Calculated properties

| compound | space group | system | theory | remark | maximum zone-center phonon frequency (no LO-TO splitting) [cm^-1] |
|---|---|---|---|---|---|
| AgCuCdSnSeS3 | P1 | -1.5% biaxial strain parallel to (010) | PET-MAD-S 1.6 (machine-learned potential) | without LO-TO splitting | 311 |
| Ba2PbF6 | Immm | biaxially strained by +1.6% in the (010) plane, cell otherwise fixed | GGA-PBEsol | without LO-TO splitting | 297 |
| hcp Ni | P63/mmc | +1.5% shear strain between [1-100] and [11-20] | r²SCAN | without LO-TO splitting | 290 |
| PtCu2Al4 | Cmmm | - | PET-OMAD-S (machine-learned potential) | without LO-TO splitting | 367 |